| compound | space group | case | method | remark | result |
|---|---|---|---|---|---|
| ThO2 | Fm-3m | +3.6% shear strain between [001] and [110] | r2SCAN | - | lowest optical phonon at the zone centre (negative if imaginary) 257.6 cm⁻¹ |
| Al2NAs | Pmn21 | - | LDA | - | lowest optical phonon at the zone centre (negative if imaginary) 91.66 cm⁻¹ |
| θ-CuGa2 | P4/mmm | +3% biaxial strain in the (001) plane | PET-OMat-S (machine-learned potential) | - | lowest optical phonon at the zone centre (negative if imaginary) 54.66 cm⁻¹ |
| Mg3ZnO4 | Cmmm | -1.2% biaxial strain in the (001) plane | PBEsol | - | lowest optical phonon at the zone centre (negative if imaginary) 161.2 cm⁻¹; mean electronic relative permittivity 3.562 |
| AlS | P63mc | on the lattice of GaS | PBE+D3(BJ) | - | lowest optical phonon at the zone centre (negative if imaginary) 22.17 cm⁻¹; mean electronic relative permittivity 6.014; long-wavelength refractive index (mean over directions) 2.452; birefringence (extraordinary less ordinary index) -0.291 |
| MgCl2 | Pnnm | - | PET-OMAD-S (machine-learned potential) | - | lowest optical phonon at the zone centre (negative if imaginary) 47.39 cm⁻¹ |
| wurtzite InN | P63mc | - | PBE+D3(BJ) | - | lowest optical phonon at the zone centre (negative if imaginary) 81.92 cm⁻¹ |
| LiHgB2C2 | P-3m1 | - | MACE-MPA-0 (machine-learned potential) | doubtful: it relaxed to a cell whose proportions differ from the given one's by over 8% | lowest optical phonon at the zone centre (negative if imaginary) -53.30 cm⁻¹ |
| ordered AlP0.5As0.5 | R3m | - | GFN1-xTB (tight binding) | - | lowest optical phonon at the zone centre (negative if imaginary) 66.89 cm⁻¹ |
| SnGe2Se3 | P3m1 | - | PBEsol | - | lowest optical phonon at the zone centre (negative if imaginary) 49.13 cm⁻¹ |
| SnBi2Se4 | I-4m2 | - | PET-OMat-S (machine-learned potential) | - | lowest optical phonon at the zone centre (negative if imaginary) -79.03 cm⁻¹ |
| ordered Mg0.5Cd0.25Zn0.25S | P3m1 | - | PET-OMAD-S+D3(BJ) (machine-learned potential) | - | lowest optical phonon at the zone centre (negative if imaginary) 41.09 cm⁻¹ |